Relaxed structures from a DFT study of the aqueous oxidation of the Ga-As bond of Ga(OH)2(H2O)-AsH2 (a cluster model of GaAs) by H2O2; 1 further explicit water

They can include metastable forms and fragments. Learned potentials proposed many of the starting structures.

An intermediate (1 As, 1 Ga, 10 H and 6 O atoms, singlet), relaxed in B3LYP-D4 in a continuum of water:
18
pbc="F F F"
O -3.035 0.283 -0.947
Ga -1.361 -0.037 -0.232
O -1.246 0.038 1.623
O -0.61 -1.686 -0.651
As 0.064 1.767 -1.203
O 1.974 0.445 1.457
O 1.232 -0.232 2.495
O 2.051 -1.49 -0.402
H -3.688 -0.342 -0.596
H -1.637 0.853 1.974
H 1.07 -1.63 -0.523
H -0.851 -1.965 -1.547
H 1.451 1.354 -1.586
H 0.301 2.949 -0.313
H 2.07 -0.268 0.764
H 0.279 -0.114 2.194
H -0.451 2.401 -2.46
H 2.389 -2.326 -0.049

An intermediate (1 As, 1 Ga, 10 H and 6 O atoms, singlet), relaxed in B3LYP-D4 in a continuum of water:
18
pbc="F F F"
O 1.882 0.207 2.262
Ga 0.423 -0.079 1.173
O -0.215 1.384 0.222
O 0.803 1.857 -2.201
As -1.504 -1.02 2.457
O -0.215 -1.841 -0.763
O 0.969 -1.42 -0.018
O 0.256 -0.635 -3.13
H 1.776 1.009 2.797
H -0.345 2.161 0.787
H 0.259 2.538 -2.624
H 0.423 1.747 -1.285
H -1.801 -0.348 3.763
H -2.832 -0.991 1.765
H -0.056 -1.418 -1.651
H 1.059 -0.987 -3.543
H -1.367 -2.459 2.854
H 0.486 0.294 -2.863

An intermediate (1 As, 1 Ga, 10 H and 6 O atoms, singlet), relaxed in B3LYP-D4 in a continuum of water:
18
pbc="F F F"
O -0.839 -1.751 -1.027
Ga -0.292 -1.131 0.653
O 1.341 2.19 -0.696
O -1.33 0.391 0.903
As 0.504 -2.583 2.417
O 1.548 -0.845 -1.612
O 1.428 -0.318 -0.272
O -1.325 2.344 -0.911
H -0.881 -2.719 -1.062
H 1.811 2.418 -1.513
H -1.403 1.601 -0.248
H -1.259 0.734 1.807
H 0.85 -1.389 3.305
H -0.896 -2.711 3.015
H 0.644 -1.271 -1.708
H 1.398 0.707 -0.428
H 0.374 2.349 -0.883
H -1.672 1.983 -1.741
